PBE gives anatase hafnium oxide (remark: doubtful: it includes the strain energy of another functional's geometry) a ΔE vs. fluorite phase of -80.62 meV atom⁻¹.
MACE-MPA-0 (machine-learned potential) predicts that rutile-type zirconia has a ΔE vs. fluorite phase of -27.92 meV atom⁻¹.
LDA gives bismuth dioxide in I4<sub>1</sub>/amd (remark: doubtful: it includes the strain energy of another functional's geometry) a ΔE vs. fluorite phase of -1.46 meV atom⁻¹.
PBEsol predicts that ceria in I4<sub>1</sub>/amd has a ΔE vs. fluorite phase of 199.3 meV atom⁻¹.